r2SCAN meta-GGA run on orthorhombic Ge2PdY in Immm, No. 71, (0 0 1) facet finished: work function = 3.64 eV